DFT results

r²SCAN+rVV10 run on clean (111) surface of copper, H2 adsorbed on a full inhibitor layer of butyl(dimethylamino)dimethylsilane (bound by SiMe2(nBu)(NMe2) → SiC8H20N* + ½ H2; 1.3 per nm²), 1.48 nm² supercell finished: nearest-neighbor distance from the molecule's H to surface Cu = 3.18 angstrom, net molecular charge in the adsorbed state (Bader partitioning) = -0.02 e